First-principles data

r2SCAN-D4/SMD//B3LYP-D4 predicts that aqueous-phase Si–H scission by HF₂⁻ in the Si(SiH₃)₃-H cluster model of Si (4 extra explicit H2O, [etchant] = 1 M, associative pathway) (remark: this method missed its lab check) has a ΔG of the reactant complex vs. separated reactants (25 °C) of 30.3 kJ/mol, a Gibbs activation energy ΔG‡ of TS1 measured from the separate reactants (2 H transfers with formation of the Si-F bond, 25 °C) of 68.5 kJ/mol, a free energy of the adduct intermediate relative to the isolated reactants at 25 °C of 64.7 kJ/mol, a ΔG_TS2 (Si-H breaking + H transfer, T = 25 °C, relative to the free reactants) of 82.7 kJ/mol and a Gibbs free energy of the product complex relative to the separated reactants at 25 °C of -20.4 kJ/mol.